First-principles data

model SiOCH: methylated a-SiO2, 2.8 Si-CH3 nm⁻², 1.4 OH nm⁻², bis(cyclopentadienyl)nickel adsorbed, 1.45 nm² surface unit cell by ωB97M-V//r²SCAN+rVV10 (remark: not checked against measurements; one patch of a glass that a learned potential made; the slab may have a lower form) -> adsorption energy for molecular (undissociated) adsorption, negative if favorable -0.69 eV
bare W(110), reaction [C4H9S]* + ZrCl4 → Cl* + [C4H9S]ZrCl3* at a full inhibitor layer of butanethiol (bound by BuSH → C4H9S* + ½ H2; 6.1 per nm²), less one molecule per cell,, 1.48 nm² cell, gas at 10 Pa by transition-state theory on rev-vdW-DF2//r²SCAN+rVV10 (remark: not checked against measurements; from a constrained structure, not a true saddle; the reference layer relaxed to a lower form; the top may be a constrained point on the way into the layer; with estimated vibrations) -> log10(net TOF / s⁻¹) at 150 °C, without competing reactions -9.4, log10(net TOF / s⁻¹) at 250 °C, without competing reactions -7.7, log10(net TOF / s⁻¹) at 350 °C, without competing reactions -6.5
model native oxide of Cu: Cu2O(100), bridging OH coverage 5.6 per nm², reaction butanal → butanal* (bound by its C and its O, with one of the surface's OH pulled off it and onto the C), 1.43 nm² surface unit cell by rev-vdW-DF2//r²SCAN+rVV10 (remark: r2SCAN+rVV10 missed its lab check on barriers) -> surface reaction barrier starting from the adsorbed state 0.85 eV, transition-state energy referenced to the reactants at infinite separation 0.22 eV
amorphous MoO3 with 4.1 OH per nm² (a model of molybdenum's native oxide), carrying the product of O-H* + Ru(acac)3 → O-Ru(acac)2* + Hacac, reaction Ru(acac)2* + H2 → RuH(acac)* + Hacac, 1.46 nm² surface unit cell by r²SCAN+rVV10 (remark: one patch of a glass that a learned potential made; the precursor's own reaction is doubtful) -> Bader partial charge on the reacting Ru atom in the transition-state structure 1.75 e
bare Cu(111), (1-ethyl-1,4-cyclohexadiene)(ethylbenzene)ruthenium adsorbed on a full inhibitor layer of acetylacetone (enol) (bound by Hacac → C5H7O2* + ½ H2; 2.7 per nm²), less one molecule per cell,, 1.48 nm² cell, gas at 10 Pa by transition-state theory on rev-vdW-DF2//r²SCAN+rVV10 (remark: not checked against measurements; the inhibitors move aside, over an unknown barrier; with estimated vibrations) -> log10(equilibrium coverage) of the molecularly adsorbed species at 250 °C, as a fraction of sites and with reactions neglected -6.7
a-TiO2 (4.1 OH/nm²) bearing O-Ru(EtCp)* formed by O-H* + Ru(EtCp)(NC4H4) → O-Ru(EtCp)* + C4H4NH, H2 adsorbed, 1.46 nm² surface unit cell by rev-vdW-DF2//r²SCAN+rVV10 (remark: not checked against measurements; one patch of a glass that a learned potential made) -> adsorption energy for molecular (undissociated) adsorption, negative if favorable -0.19 eV
aminated monoclinic HfO2(001), with 3.8 bridging NH2 and 3.8 bridging OH per nm², reaction N-H* + MoO2Cl2 → N-MoO2Cl* + HCl at a full inhibitor layer of aniline (bound by aniline + NH2* → C6H6N* + NH3; 3.8 per nm²), less one molecule per cell,, 1.06 nm² cell, gas at 10 Pa by transition-state theory on rev-vdW-DF2//r²SCAN+rVV10 (remark: not checked against measurements; an unconfirmed saddle; the slab has a lower form; with estimated vibrations) -> Arrhenius activation energy of the reaction from the adsorbed state at 400 °C 0.91 eV, log10 of the forward rate constant from the adsorbed state (s⁻¹) at 400 °C 6.4, log10 of the reverse rate constant in s⁻¹ at 400 °C 9.1, log10 of the reactive uptake coefficient at 400 °C -3.8
hydroxylated wz-ZnO(0001) slab with a bridging OH surface density of 5.6 nm⁻², bis(ethylcyclopentadienyl)ruthenium adsorbed on a full inhibitor layer of aniline (bound by aniline + OH* → C6H6N* + H2O; 4.9 per nm²), 1.44 nm² surface unit cell by transition-state theory on HSE06-D3(BJ)//r²SCAN+rVV10 (remark: not checked against measurements; the polar slab has an unscreened field; with estimated vibrations) -> Arrhenius parameter Ea of molecular desorption at 250 °C 0.69 eV, log10 of the rate coefficient for molecular desorption in s⁻¹ at 150 °C 9.9, log10 of the rate coefficient for molecular desorption in s⁻¹ at 250 °C 11.6, log10 of the rate coefficient for molecular desorption in s⁻¹ at 350 °C 12.6
a-Al2O3 slab with 7.2 surface OH per nm², reaction O-H* + Hf(OiPr)4 → O-Hf(OiPr)3* + iPrOH (Hf(OiPr)4 = tetraisopropoxohafnium), in-plane cell area 2.22 nm², pressure of the gas 10 Pa by transition-state theory on HSE06-D3(BJ)//r²SCAN+rVV10 (remark: r2SCAN+rVV10 missed its lab check on sticking probabilities; a lower path may exist; one patch of a glass that a learned potential made; the slab has a lower form) -> log10 of the reverse rate constant in s⁻¹ at 250 °C 7.8
hydroxylated rutile SnO2(110), with 4.7 terminal OH and 4.7 bridging OH per nm², reaction O-[C3H9Si]* + MoCl5 → O-MoCl4* + [C3H9Si]Cl at a full inhibitor layer of (dimethylamino)trimethylsilane (bound by SiMe3(NMe2) + H* → SiC3H9* + C2H7N; 2.3 per nm²), 1.29 nm² surface unit cell by r²SCAN+rVV10 (remark: not checked against measurements; from a constrained structure, not a true saddle; sensitive to the slab's thickness) -> transition-state energy referenced to the reactants at infinite separation 2.45 eV, surface reaction barrier starting from the adsorbed state 2.85 eV
clean (0001) surface of ruthenium, tris(acetylacetonato)iridium adsorbed on a full inhibitor layer of (dimethylamino)trimethylsilane (bound by SiMe3(NMe2) → SiC5H14N* + ½ H2; 1.9 per nm²), less one molecule per cell,, 1.57 nm² surface unit cell by transition-state theory on optB88-vdW//r²SCAN+rVV10 (remark: not checked against measurements; with estimated vibrations) -> Arrhenius parameter Ea of molecular desorption at 250 °C 1.23 eV, log10 of the rate coefficient for molecular desorption in s⁻¹ at 150 °C 8.1, log10 of the rate coefficient for molecular desorption in s⁻¹ at 250 °C 10.9, log10 of the rate coefficient for molecular desorption in s⁻¹ at 350 °C 12.8
pristine (100) surface of TiN, reaction Mo(CO)6 → Mo(CO)5* + CO* at a full inhibitor layer of benzenethiol (bound by PhSH → C6H5S* + ½ H2; 2.8 per nm²), less one molecule per cell,, 1.78 nm² surface unit cell by optB88-vdW//r²SCAN+rVV10 (remark: not checked against measurements; its electronic state is in doubt; the inhibitors move aside, over an unknown barrier) -> surface reaction barrier starting from the adsorbed state 1.05 eV
(110)-oriented Mo with a (2×1) superstructure of O in threefold hollows (one O per two surface Mo atoms), MoCl5 adsorbed on a full inhibitor layer of (dimethylamino)trimethylsilane (bound by SiMe3(NMe2) → SiC3H9* + C2H6N*; 1.1 per nm²), less one molecule per cell,, in-plane cell area 1.82 nm², pressure of the gas 10 Pa by transition-state theory on optB88-vdW//r²SCAN+rVV10 (remark: not checked against measurements; with estimated vibrations) -> log10(equilibrium coverage) of the molecularly adsorbed species at 400 °C, as a fraction of sites and with reactions neglected 0.0
pristine (110) surface of NiAl, (cyclopentadienyl)tris(dimethylamido)hafnium adsorbed, 0.92 nm² surface unit cell by rev-vdW-DF2//r²SCAN+rVV10 (remark: not checked against measurements; crowded by its periodic images) -> adsorption energy for molecular (undissociated) adsorption, negative if favorable -1.26 eV
pristine cubic TaN(100), distorted, trichloro(cyclopentadienyl)hafnium adsorbed, in-plane cell area 1.54 nm², pressure of the gas 10 Pa by transition-state theory on r²SCAN+rVV10 (remark: not checked against measurements; a structure isn't fully relaxed; its electronic state is in doubt; the ideal slab's distortion is peculiar to this cell) -> log10(equilibrium coverage) of the molecularly adsorbed species at 250 °C, as a fraction of sites and with reactions neglected 0.0
a-Si3N4 with an areal density of 4.3 per nm² for NH2 and 4.3 per nm² for NH, reaction N-H* + Co(iPr-amd)2 → N-Co(iPr-amd)* + HiPr-amd (Co(iPr-amd)2 = bis(N,N'-diisopropylacetamidinato)cobalt), 2.33 nm² surface unit cell by optB88-vdW//r²SCAN+rVV10 (remark: not checked against measurements; its edge-sharing tetrahedra may be unusually reactive; one patch of a glass that a learned potential made; the slab has a lower form) -> energy of the adsorbed products relative to the separated reactants -1.43 eV, reaction energy from the separated reactants to the separated products -0.17 eV, reaction energy from the separated reactants to the separated products, with the surface annealed -0.33 eV, E_des of the gaseous product 1.25 eV